DFT results

Calculations on a freestanding (0001) thin film (t = 0.77 nm) of Al3Ir (space group P63/mmc) (6-atomic-layer slab, Al-terminated on both sides, unrelaxed spacing of 1.32 Å to the subsurface Al/Ir layer, T = 300 K, transport along [1-100]) with PBEsol + non-self-consistent spin-orbit coupling on rescaled r²SCAN geometries (remark: not checked against measurements; run without spin, though it may be magnetic) yield a ballistic Landauer conductance per width of 6.47 G₀/nm, a G_ballistic/A of 0.648 ×10¹⁵ S/m², a specific ballistic conductance (G/A) divided by its bulk value of 2.48 and a (σ/τ)/(σ/τ)_bulk at equal constant τ of 2.04.
Calculations on a La_{Bi} center in Aurivillius-phase SrBi2Ta2O9 (space group Cmc21) with HSE06 (remark: a further charge may be stable) yield a lowest value of q among the stable charge states of 0.00 e.
With harmonic transition-state theory on optB88-vdW//rev-vdW-DF2, we obtain for Ir(CH2CHCH2)(CO)3(ads) → Ir(CH2CHCH)(CO)3(ads) + H(ads) on the Ir(111) surface (remark: the same calculation in rev-vdW-DF2 missed its lab check on barriers; the barrier may be far too high, as the path may not begin at the reactant's lowest pose; it probably has a faster way to split) a lg(k_rev/s⁻¹) at 300 °C, site-normalised, unit coverages of 6.4 and a log10 of the reaction probability per incident gas molecule at 300 °C of 0.0.
With DD-RSH-CAM, we obtain for a Zr_{Si} center in HfSiO4 (space group I41/amd) (remark: this charge state isn't settled) a distance between Zr and its nearest neighbor O in the -1 charge state of 1.95 Å, a Zr dopant offset from the lattice site at q = -1 of 0.00 Å, a distance between Zr and its nearest neighbor O in the -2 charge state of 1.91 Å, a Zr dopant offset from the lattice site at q = -2 of 0.37 Å, a distance between Zr and its nearest neighbor O in the -4 charge state of 1.96 Å and a Zr dopant offset from the lattice site at q = -4 of 0.25 Å.
Calculations on solid Cr(C10H15N)(CO)3 (C10H15N has SMILES CC(c1ccccc1)N(C)C) (molecular crystal, space group P212121, 4 formula units per primitive cell) with rev-vdW-DF2 (remark: this method missed its lab check on differences between like compounds; probably too high, as the crystal has no thermal expansion or disorder) yield a molar sublimation entropy Δ_subS_m(298 K, 1 bar) of 227 J/(mol K).
Calculations on a Ga atom (bonded to 4 O; 3.51 Å from the defect) at an O vacancy holding one H (charge -1; as H on metal; the missing O was bonded to 2 Ga and 2 Zn; nearest metals Zn at 1.6 Å, Ga at 1.8 Å, Ga at 2.1 Å, Zn at 2.2 Å and Ga at 3.2 Å) in amorphous Ga-Zn oxide (Ga:Zn = 5:1) with r2SCAN (remark: such values missed their lab check; a learned potential made the glass; metals trap two of the electrons) yield a ⁷¹Ga NMR quadrupolar coupling parameter C_Q of 15.5 MHz and an EFG asymmetry parameter η of 0.11.
Calculations on the recoil ejection of HfF from the surface of originally bare monoclinic HfO2(-111) on which O has been replaced by 2 F at 5.3 per nm² (E_recoil = 20.54 eV applied to HfF as a whole along the outward surface normal, 3 Hf-O and 4 Hf-F surface bonds, Hf 1.86 Å below the topmost atom, 1.31 nm² cell, 0 K, single trajectory, desorbing fragment = kicked atoms and any ligands dragged along, minus those lost) with r²SCAN molecular dynamics (remark: may be off, as the trajectory didn't conserve energy well) yield a μ of the departing fragment within its integration spheres at 13.13 fs of 0.00 μB, a μ of the departing fragment within its integration spheres at 23.66 fs of 0.00 μB, a μ of the departing fragment within its integration spheres at 37.04 fs of 0.00 μB, a μ of the departing fragment within its integration spheres at 51.36 fs of 0.00 μB, a μ of the departing fragment within its integration spheres at 68.49 fs of 0.00 μB and a μ of the departing fragment within its integration spheres at 88.5 fs of 0.00 μB.
With PBEsol on r²SCAN geometries, we obtain for one impact of a neutral 25 eV Ar atom on Si(111), with one H on each top Si atom, after 7.8 exchanges per nm² of H for F (incident along the normal, aimed at a point 0.1 Å from the highest Si atom, on a line that passes 0.10 Å from F 1.6 Å above the top and 0.10 Å from Si at the top, slab at 0 K) (remark: not checked against measurements; one trajectory, not a mean) a permanent energy change of the relaxed substrate and any sputtered or scattered species at rest, referenced to the unbombarded substrate and free projectile of 6.70 eV.
Calculations on P42/nmc-phase ZrO2 whose cation sites are 6.25% Ca and whose O sites are 3.12% vacant, the vacancies compensating the dopant (Zr30Ca2O62 SQS supercell, one configuration, matched to the polar phase's (001) plane at +2% biaxial strain, own lowest-energy orientation) with r2SCAN (remark: the same calculation in r2SCAN+rVV10 missed its lab check; the polar phase is strongly distorted; the tetragonal cell is distorted, and is tetragonal only on average) yield a ΔE relative to the polar Pca2_1 film of 13.8 meV per formula unit.
Calculations on Co (space group P63/mmc) (in shear on (0001) along [1-100], other stresses relaxed) with r2SCAN (remark: not checked against measurements; this functional wrongly puts hcp cobalt above fcc, which may make its peak early) yield an engineering shear strain γ at the ideal shear strength of 8.8 %.
With r2SCAN, we obtain for Be on Ga's site next to Se on As's site in zinc-blende GaAs (space group F-43m) (charge 0, C3v symmetry, atom: the defect's Be, with 3 As and 1 Se as neighbours) a largest wavenumber from the one-atom partial Hessian (rest of the lattice frozen) of 472 1/cm, an Einstein-oscillator wavenumber ν̃_E for one atom vibrating along its second-stiffest axis in an otherwise rigid lattice of 472 1/cm and a single-atom vibrational frequency in the softest direction with all other atoms frozen of 357 1/cm.
With LDA, we obtain for a bilayer of GaSe-type GaInS2 (S-Ga-In-S from the bottom) on ZrS2 sliding from AbC AccA to AbC BaaB stacking (stacking listed bottom to top, anions in uppercase, layers strained to a common in-plane lattice constant) (remark: not checked against measurements; the LDA lacks long-range dispersion) an interlayer binding energy (in AbC AccA stacking) of 10.62 meV/Å².